Simulation summary

According to DFT (r2SCAN), rocksalt zirconium carbide has a bulk modulus of 231 GPa. When it is measured, the bulk modulus is 206 GPa (298 K).

At the r²SCAN with independent particles and HSE06's gap, where absorption reaches 1 per μm level, Sr2Al2O5 (strontium aluminum oxide) (space group #61) (gap: HSE06, wavelength: 589, thickness: 500) (remark: 0.39 eV above the gap) shows a photon energy at which absorption reaches 1 per μm of 6.31 eV.

At the a calculation of effective masses (r²SCAN on HSE06's structure, without spin-orbit coupling) level, RuP3 (space group P-1) shows a density-of-states mass of the electrons of 1.35 mₑ, a density-of-states mass of the holes of 2.16 mₑ, a mean hole mass of 1.62 mₑ, an electrons' least distance to the next band, among the states near their edge of 0.37 eV, an electron mass in the lightest direction of 0.50 mₑ and an electron mass in the heaviest direction of 2.01 mₑ.

According to Boltzmann equation in r²SCAN, Eu2AsI (space group #166) has a mean width of the phonons, as a share of their frequency, in r2SCAN at 300 K of 1.2 %.

According to DFT (r2SCAN), In2Pd8Po (space group #123) has a formation energy of -0.41 eV per atom.

At the DFT (r2SCAN) level, Mg3SeS2 (space group Cc) shows a net magnetic moment of 0.00 μB per atom.

According to HSEsol, CuAuS (copper gold sulfide) (space group #67) has a volume of 21.8 Å³ per atom.

According to DFT (r2SCAN), intermetallic Hf4RhHg (space group #123) has a density of 14.03 g/cm³, an energy above competing phases of -16 meV/atom, a cohesive energy of 5.65 eV/atom and a states at Fermi level of 0.58 per eV per atom.